DFT results

- monoclinic Al₄PAs₂Sb in Pm, No. 6: MS2 (remark: doubtful) electron effective mass m* 0.31 mₑ
- trigonal SbAlAs₂ in P3m1, No. 156: PBE cell volume per atom 27 Å³ per atom
- rock-salt hafnium nitride: PBEsol calculated density 14.06 g/cm^3, average nearest-neighbour interatomic distance 2.249 Å, a 4.497 Å, mean Hf-site bond distance (CN = 6) 2.249 Å [lab value: density = 14 g/cm³ (theoretical density), a = 4.524 Å (B1 (NaCl))]
- hexagonal La₂Mn₂I in P6̄m2, No. 187, +4.5% shear strain between [1-100] and [0001]: PBEsol (remark: doubtful) density of electronic states g(E) within roughly 0.2 eV on either side of the Fermi level 1.092 states/eV per atom, strain energy Es 4.927 meV/atom